crystal & space group & method & cohesive energy per atom [eV/atom] & experiment \\
\hline
SrO$_2$ & C2/c, monoclinic & AFQMC & 4.480 & - \\
BaAsH & P2$_1$/m, monoclinic & AFQMC & 3.264 & - \\
ordered Ba$_{0.5}$Sr$_{1.5}$H$_3$Br & Cm, monoclinic & AFQMC & 3.104 & - \\
NaAg2AlF6 & R-3 & AFQMC & 4.212 & - \\
LiSrP & P-6m2, hexagonal & AFQMC & 3.302 & - \\
Sr$_2$NF & R-3m, rhombohedral & AFQMC & 4.272 & - \\
KSbS2 & P-3m1 & AFQMC & 3.172 & - \\
NaLi$_2$AlF$_6$ & R-3, rhombohedral & AFQMC & 4.766 & - \\
B8 BaO & - & AFQMC & 5.072 & BaO (Fm-3m): cohesive energy 983 kJ/mol (298.15 K, enthalpy of atomisation at 298 K) \\
Li2TlPO4 & I-42m & AFQMC & 4.689 & - \\
SrO & Pm-3m & AFQMC & 4.816 & SrO (Fm-3m): cohesive energy 5.205 eV per atom \\
MgSnN2 & I-42d & AFQMC & 4.168 & - \\
ordered BeSe$_{0.75}$S$_{0.25}$ & I4mm, tetragonal & AFQMC & 4.010 & - \\
CdIn$_2$O$_4$ & P-42m, tetragonal & AFQMC & 3.862 & - \\
zinc-blende CdS & F-43m & AFQMC & 2.862 & CdS (P63mc): cohesive energy 2.84 eV per atom (heats of formation) \\
B$_2$Al$_2$NP$_3$ & C2, monoclinic & AFQMC & 4.799 & - \\
GaAlBP$_3$ & Imm2, orthorhombic & AFQMC & 4.231 & - \\
AlAsO4 & Cmmm & AFQMC & 5.181 & - \\
Li2SrSiO4 & I-42m & AFQMC & 5.525 & - \\
ordered Ba$_{0.5}$Sr$_{0.5}$Se$_{0.5}$Te$_{0.5}$ & R3m, rhombohedral & AFQMC & 4.331 & - \\
Mg$_3$BN$_3$ & P4/mmm, tetragonal & AFQMC & 4.569 & - \\
ordered Al$_{0.5}$Ga$_{0.5}$SF & Pm, monoclinic & AFQMC & 4.307 & - \\
Si & - & AFQMC & 4.748 & cohesive energy 4.63 eV per atom (experimental) \\
SrSbAsO$_6$ & P312, trigonal & AFQMC & 4.678 & - \\
Rb2SeCl4IBr & I4mm & AFQMC & 2.517 & - \\
KHCl$_2$ & R-3m, rhombohedral & AFQMC & 2.865 & - \\
NaKZnS$_2$ & P3m1, trigonal & AFQMC & 2.664 & - \\
AlSBr & C2/m & AFQMC & 3.975 & - \\
CaSe & P6$_3$/mmc, hexagonal & AFQMC & 4.323 & CaSe (Fm-3m): cohesive energy 185 kcal/mol \\
CdCN$_2$ & I-4m2, tetragonal & AFQMC & 4.456 & - \\
BeCdSSe & R3m & AFQMC & 3.321 & - \\
Si$_6$GeC$_5$ & P31m, trigonal & AFQMC & 5.919 & - \\